compound, case, theory, remark, result
zinc-blende AlAs, "interstitial Mn atom, lowest-energy state along the hop path", DFT-r2SCAN, not checked against measurements, isotropic elastic dipole in charge state +2 with the Fermi level at the VBM (positive for lattice expansion) 6.1 eV
the reaction SiH3CH3* → CH3* + SiH3* on Si-terminated tetragonal MoSi2(112) precovered with 6.5 CH3 per nm², 1.24 nm² cell, r²SCAN+rVV10//rev-vdW-DF2, "the same calculation in rev-vdW-DF2 missed its lab check on clean surfaces' barriers; the surface itself rearranges; the layer rearranges into a lower form than its reference; the layer has a lower arrangement that the search missed; the barrier may be far too high, as the path may not begin at the reactant's lowest pose; counts from the reactant's rearranged layer; the top may be too high, as its layer is in a higher form than the reactant's; may include a further rebuilding of the surface", "forward barrier E_a,fwd, referenced to the adsorbed reactant 3.00 eV"
single interstitial Sb atom in a-W36Si14N50, "largest-void insertion with ionic relaxation, mean of the per-site values", DFT-r2SCAN, not checked against measurements; a learned potential made the glass; the glass settled further at some sites, solution energy with respect to elemental bulk Sb 1.35 eV
m-HfO2, "W at the Hf position adjacent to an O-site vacancy, charge +2, spin 1, on the O site with 3 Hf at a mean 2.08 Å, about C1 symmetry, nucleus: Hf with 7 O at 2.04 to 2.35 Å, 3.48 Å from the atom with the most spin", r²SCAN on HSE06 geometries, hardly checked against measurements for such a metal; the isotropic part lacks core polarization, Hf-177 isotropic HFCC 12.7 MHz; dipolar ¹⁷⁷Hf hyperfine coupling constant T (A∥ = a_iso + 2T) 0.56 MHz